Simulation summary

Q: What does WC give for Hf2NbTiCr2N6 (space group #5) (remark: doubtful: it includes the strain energy of another functional's geometry)?
A: The excess enthalpy over a mechanical mixture of Imm2 CrTiHfN3 and Imm2 CrNbHfN3 is 0.497 meV per atom.